{"compound": "RbTe2Tl", "space_group": "I-4m2", "method": "HSE06", "theoretical VBM–CBM gap [eV]": 0.55}
{"compound": "As2CoCrS2", "space_group": "P21", "method": "r²SCAN", "highest magnetic moment on any atom [Bohr magnetons]": 2.77, "saturation magnetic polarisation J_s [T]": 0.37, "energy advantage of parallel spin alignment over the best alternative arrangement [meV per magnetic atom]": 7.9}